DFT results

HSE06-D3(BJ)//r²SCAN+rVV10 gives the etch step (*N)2(*NH)SiF + HF(g) + H2O(g) → (*N)(*NH)SiF2 + *NH + H2O(g) (HF breaking the Si-N back bond (to *N), with H2O as the proton's relay) on NH2/NH-terminated a-Si3N4 (4.3 NH2 nm⁻², 4.3 NH nm⁻²) (site: Si, initial bonds: F 1.61 Å, N 1.70 Å, N 1.78 Å, N 1.82 Å, bond broken: 1.78 Å, cell area: 1.16 nm²) (remark: its edge-sharing tetrahedra may be unusually reactive; one patch of a glass that a learned potential made; one site of one small amorphous model; the surface is metastable, as it has a lower form) a calculated E_LUMO − E_HOMO of the reacted thin slab (surface states counted, any gas product removed) of 4.55 eV, a slab HOMO energy vs. vacuum after reaction, with any gas-phase product removed of -5.39 eV and a vacuum-referenced energy of the slab's lowest unoccupied state after reaction and desorption of any volatile product of -0.85 eV.

HSE06-D3(BJ)//r²SCAN+rVV10 predicts that the etch step (*Si)3Si(OH) + H2O(g) → (*Si)2Si(OH)2 + *SiH (H2O breaking the Si-Si back bond) on hydrogen-terminated silicon (111) with one Si-H bond per top-layer atom (computational cell spanning 1.15 nm² in the surface plane) (remark: its k-points omit Γ, so the gap may be too wide) has a calculated gap between the highest occupied and lowest unoccupied levels of the thin slab before reaction, including surface states of 1.84 eV, a highest occupied level of the slab relative to the vacuum level before reaction of -5.22 eV, an energy of the lowest unoccupied state of the initial slab, referenced to vacuum of -3.38 eV, a calculated E_gap (thin slab, incl. surface states, TS) of 1.58 eV and a calculated thin-slab band gap including surface states with the products adsorbed of 1.91 eV.

HSE06-D3(BJ)//r²SCAN+rVV10 gives the etch step (*O)3Si(CH3) + HF(g) → (*O)2SiF(CH3) + *OH (HF breaking the Si-O back bond) on amorphous SiO2 with 4.1 Si-CH3 per nm² (at the Si that starts bonded to O at 1.62, O at 1.64, O at 1.67 and C at 1.85 Å, whose 1.62 Å bond breaks, 1.45 nm² cell) (remark: one patch of a glass that a learned potential made; one site of one small amorphous model) a calculated gap between the highest occupied and lowest unoccupied levels of the thin slab before reaction, including surface states of 6.96 eV, a highest occupied level of the slab relative to the vacuum level before reaction of -7.94 eV, an energy of the lowest unoccupied state of the initial slab, referenced to vacuum of -0.98 eV and a calculated E_gap (thin slab, incl. surface states, TS) of 7.30 eV.

r²SCAN+rVV10 predicts that the etch step (*Ge)2GeF2 + HF(g) → (*Ge)GeF3 + *GeH (HF breaking the Ge-Ge back bond; once the site has reacted with 1 F2) on Ge(111), with one F on each top Ge atom (1.25 nm² cell) (remark: an adsorbed atom starts beneath the surface; its k-points omit Γ, so the gap may be too wide) has a calculated gap between the highest occupied and lowest unoccupied levels of the thin slab before reaction, including surface states of 1.49 eV.

r²SCAN+rVV10 predicts that the etch step (*GeH)(*Si)2SiH + HF(g) → (*GeH)(*Si)SiHF + *SiH (HF breaking the Si-Si back bond) on H-terminated Si0.5Ge0.5(100)-(2×1) with one H per dimer atom (attack on the 2.36 Å bond of Si, initial distances to H, Si, Si and Ge of 1.49, 2.35, 2.36 and 2.46 Å respectively, 1.22 nm² slab cell) (remark: its k-points omit Γ, so the gap may be too wide; one random arrangement of the alloy) has a calculated gap between the highest occupied and lowest unoccupied levels of the thin slab before reaction, including surface states of 1.68 eV, a calculated E_gap (thin slab, incl. surface states, TS) of 1.68 eV and a calculated thin-slab band gap including surface states with the products adsorbed of 1.74 eV.